At the TASK level, V_Sn^× in SnSi11 [C222, no. 21] (48-atom cell) (remark: doubtful) shows a net spin moment of the cell of 0.248 μB and a largest spin moment on one atom of 0.040 μB. According to HSE06, BiIn2Sb [P4mm, no. 99] (remark: doubtful: it includes the strain energy of another functional's geometry) has an energy of mixing from InBi and InSb in the P4/nmm structure of 2.498 meV/atom.